Crystal; Symmetry; Case; Theory; Remark; Result; experiment
Hg₆Si₂O₇; -; Zn on the Hg site (Zn_Hg) (site 2 of 2) in a sheet, 16.7% Zn-doped; PBE+D3(BJ); -; "computed widest gap near the Fermi level 1.977 eV; computed gap between filled and empty levels 1.977 eV"; -
Ga3AlAs4; P3m1; neutral Ga-on-Al antisite, 32-atom cell; MS2; -; "computed widest gap near the Fermi level 0.979 eV; computed gap between filled and empty levels 0.979 eV"; Ga0.75Al0.25As (alloy, F-43m): band gap = 1.81 eV (film, 300 K, direct, reflectivity)
tetragonal HfNi₂Si₂; I4/mmm; Nb on the Hf site (Nb_Hf), substitution level 1/5; r2SCAN+rVV10; -; density of states within about 0.4 eV of the Fermi level 0.502 states/eV per atom; -
cubic Ga₄PN₃; P4̄3m; -; DFT (PBE); doubtful: it includes the strain energy of another functional's geometry; energy of mixing from GaP and GaN in the F-43m structure 187.4 meV/atom; -
trigonal Cd₃HgSTe₃; P3m1; -; DFT (PBEsol); -; bulk modulus 44 GPa; -
orthorhombic FeCo₂Pt(110) surface; Pmmm; film 6.3 angstroms in thickness; DFT (PBEsol); -; surface energy 2.21 J/m2; -
monoclinic In₅As₂Sb₃; Cm; neutral missing In atom (v_In) (site 4 of 5), cell size N_atoms = 30; BLYP; doubtful: the moment doesn't fit the electron count, so bands are partly filled on this k-mesh; "net spin moment of the cell 0.547 μB; largest spin moment on one atom 0.147 μB"; -
PdSe2; Pa-3; (100) surface, 12.6 Å film; SevenNet-0 (machine-learned potential); -; surface energy -0.02 J/m2; -
β-MoGe₂; I4/mmm; Pb on the Mo site (Pb_Mo), +1% (001) epitaxial strain, dopant fraction 1/9; DFT (PBE); -; density of states within about 0.4 eV of the Fermi level 0.325 states/eV per atom; -
NbSnS2Se2; Pmm2; -; PBE+rVV10L; -; density of states within about 0.4 eV of the Fermi level 0.331 states/eV per atom; -
orthorhombic Ni₃Sn(100) surface; Pmmn; film 8.4 angstroms in thickness; r2SCAN meta-GGA; -; surface energy 1.57 J/m2; -
211 MAX phase Ti₂AlC(101̄0) surface; -; film 13.3 angstroms in thickness; DFT (PBEsol); -; work function 3.20 eV; -
rhombohedral InGaPAs; R3m; -; HSE06 hybrid DFT; -; computed band gap 0.72 eV; -
MnP-type PtSi(010) surface; -; film 5.4 angstroms in thickness; DFT-LDA; -; surface energy 1.79 J/m2; -
monoclinic ZrSe₂; P2₁/c; -; MACE-MPA-0 (machine-learned potential); -; formation energy -1.21 eV/atom; -
triclinic Cd₈Zn₄SeS₇Te₄; P1; -; r2SCAN meta-GGA; -; volume 26.6 Å³/atom; -
tetragonal LuFeNiB₂C; I4̄m2; -; SCAN; -; computed band gap 0.00 eV; -
antifluorite Mg₂Sn(110) surface; -; film 14.3 angstroms in thickness; DFT (PBEsol); -; "mean distance to the nearest neighbour 2.890 Å; distance between the film's outermost nuclei 12.17 Å; shortest distance between two atoms 2.850 Å"; -
monoclinic Ag₃Cu₃Sn₂; Pm; Mg on the Ag site (Mg_Ag) (site 3 of 3), substitution level 1/12; DFT (PBEsol); -; density of states within about 0.4 eV of the Fermi level 0.244 states/eV per atom; -
monoclinic InGaAl₂N₄; Pm; -; DFT (PBEsol); -; "density 5.165 g/cm³; mean distance to the nearest neighbour 1.923 Å; lattice constant a 5.223 Å; lattice constant b 3.219 Å; lattice constant c 5.633 Å; β of the conventional cell 90.21 °"; -
tetragonal MnFeCo₃Ni₃; P4mm; -; LAK; -; "density of states within about 0.4 eV of the Fermi level 0.625 states/eV per atom; spin polarisation near the Fermi level -57.27 %; largest spin moment on one atom 3.537 μB"; -
Al4PAs3; Pmm2; -; DFT (PBEsol); -; volume 22.5 Å³/atom; -
orthorhombic InGa₂As₃(010) surface; Imm2; film 18.3 angstroms in thickness; HSE06@PBE; -; ionization energy 5.20 eV; -
rhombohedral CdSiN₂; R3m; neutral Si self-interstitial (Siᵢ), cell size N_atoms = 28; DFT (PBE); -; "computed widest gap near the Fermi level 0.662 eV; computed gap between filled and empty levels 0.662 eV"; -
orthorhombic In₂GaAl₂Sb₅; Imm2; -; PET-MAD-S 1.6+D3(BJ) (machine-learned potential); -; "shear modulus (Hill average) 24.12 GPa; Young's modulus (Hill average) 61.99 GPa; Poisson's ratio (Hill average) 0.285; Vickers hardness (empirical estimate) 3.642 GPa; longitudinal speed of sound in a polycrystal 3.942 km/s; transverse speed of sound in a polycrystal 2.162 km/s"; -
hexagonal ZnTe(112̄0) surface; P6₃mc; film 10.7 angstroms in thickness; DFT (PBEsol); -; surface energy 0.30 J/m2; ZnTe (F-43m): surface energy = 0.56 J/m² ((110) face, fracture energy, fracture experiments)
antifluorite K₂S(111) surface; -; film 8.6 angstroms in thickness; CHGNet 0.3.0 (machine-learned potential); -; surface energy 0.10 J/m2; -
rhombohedral Sn₄C₃Ge; R3m; -; DFT (PBE); -; density of states within about 0.4 eV of the Fermi level 0.181 states/eV per atom; -
orthorhombic Ag₂Se; -; As on the Se site (As_Se), substitution level 1/8; LAK; doubtful: it includes the strain energy of another functional's geometry; substitution energy 1.34 eV; -
Si₅GeAs₃P₃; -; two-dimensional structure; DFT (PBE); -; "mean distance to the nearest neighbour 2.336 Å; height between the outermost atoms 4.854 Å; lattice constant a 3.636 Å; lattice constant b 21.07 Å; mean distance from Ge to its 4 nearest neighbours 2.380 Å; mean distance from Si to its 4 nearest neighbours 2.365 Å"; -
trigonal Al₂AsSb; P3m1; neutral missing As atom (v_As) (site 3 of 3), 48 atoms per supercell, pure elements as reference; PBEsol+D3(BJ); doubtful: it includes the strain energy of another functional's geometry; formation energy 3.45 eV; -
monoclinic Ga₆NP₂As₃; Cm; -; HSE06 hybrid DFT; doubtful: the step to a band edge, which was taken from another method's bands, may not hold here; computed gap between filled and empty levels 0.155 eV; -